Calculated properties

PET-OMat-S (machine-learned potential) run on NbNiSi (F-43m, #216) finished: Hill-averaged shear modulus GH = 57.66 GPa, aggregate Young's modulus Y (VRH) = 156.4 GPa, C11 = 256.3 GPa, C12 = 143.3 GPa, C44 = 58.42 GPa, ν (Hill average) = 0.356
MACE-MPA-0 (machine-learned potential) run on Ag6AlAs (Pmm2, #25) finished: Hill-averaged shear modulus GH = 19.36 GPa, aggregate Young's modulus Y (VRH) = 53.84 GPa, ν (Hill average) = 0.391, longitudinal sound velocity vl (polycrystalline) = 3.506 km/s, shear sound speed (polycrystalline) = 1.486 km/s, θD from the mean sound velocity = 191.8 K